- orthorhombic Ba2ZrTiO6 (space group Pmm2), +1.6% uniaxial strain along [100]: PET-OMat-S (machine-learned potential) volume per atom 14 Å³/atom